compound  system  functional  remark  forward activation barrier from the adsorbed reactant [eV]
the reaction Ir(EtCp)(chd)* → Ir(cyclo[C(CHCH3)CHCHCHCH])(chd)* + H* on Ir(111) precovered with 5.6 NH per nm²  1.61 nm² cell, chd: 1,3-cyclohexadiene  RPBE//rev-vdW-DF2  the layer rearranges into a lower form than its reference; the barrier may be too high, as the path starts above the reactants' lowest state; counts from the reactant's rearranged layer; the top may be too high, as its layer is in a higher form than the reactant's; the search may have missed a lower arrangement of the layer; the reactant is unbound in this method, so this means little  1.65
elementary step (CH3)2NNH2* ⟶ CH3N(CH2)NH2* + H* on a Ru(0001) surface precovered with 1,5-cyclooctadiene at 1.3 nm⁻²  1.59 nm² cell, cod: 1,5-cyclooctadiene  r2SCAN+rVV10//rev-vdW-DF2  the same calculation in rev-vdW-DF2 missed its lab check on clean surfaces' barriers  0.63
MoOF$_4$* → MoOF$_3$* + F* on Mo(110) precovered with 7.1 CH$_3$/nm²  simulation cell of 1.12 nm² in the surface plane  r2SCAN+rVV10//rev-vdW-DF2  the same calculation in rev-vdW-DF2 missed its lab check on clean surfaces' barriers; the layer rearranges into a higher form than its reference, and a lower one may exist; the barrier may be too high, as the path starts above the reactants' lowest state  0.41
reaction Rh(EtCp)(chd)* → Rh(EtCp)* + chd* on Rh(211) precovered with 7.9 NH per nm²  1.78 nm² cell, chd: 1,3-cyclohexadiene  optB88-vdW//rev-vdW-DF2  the same calculation in rev-vdW-DF2 missed its lab check on clean surfaces' barriers  0.97